Calculated properties

With LAK on r2SCAN geometries, we obtain for an In atom (bonded to 5 O; 3.45 Å from the defect) at an O vacancy (charge +2; the missing O was bonded to 1 Ga and 3 Zn; nearest metals Zn at 2.1 Å, Zn at 2.6 Å, Zn at 2.7 Å, Ga at 2.9 Å and In at 3.5 Å) in amorphous InGaZnO₄ (remark: such values missed their lab check, which had only other elements; a learned potential made the glass; the sign means little, as η is near 1) a ¹¹⁵In quadrupole coupling C_Q (eQV_zz/h) of -95 MHz.